Calculated properties

DFT (LDA) predicts that 1L-SnS (SnS-type) (at +4% strain along the zigzag axis with the other axis held, in a form that is relaxed from a start with the two planes slid opposite ways, and the metals close together between the chalcogens, on the polar form's lattice) (remark: not checked against measurements; the polar form is unstable) has a total energy with respect to the polar structure of 494.27 meV per 4-atom cell.